DFT results

Task: estimate the r2SCAN result for Ca2BiScO6 (P21/c).
Answer: energy spacing of the two uppermost valence bands 0.00 eV

Task: estimate the r2SCAN result for BaZn₂Sn₂ (I4/mmm).
Answer: L* 80, CIELAB red-green coordinate a* 0.00, CIELAB b* (+ yellow, − blue) 1 and chroma in the CIE L*a*b* colour space 1

Q: What does r2SCAN give for Sr₂Ni₃PdAs₄ (P4̄m2)?
A: The shear modulus μ is 43.4 GPa, the elastic modulus (E) is 114 GPa, the transverse contraction ratio is 0.31, the crystallographic density Dx is 7.06 g/cc, the bulk modulus is 99.4 GPa and the universal elastic anisotropy index is 0.16.

Task: estimate the r2SCAN result for Ca₃Ag₈ (Im3̄m).
Answer: ⟨q_Bader⟩(Ca) 1.33 e and ⟨q_Bader⟩(Ag) -0.46 e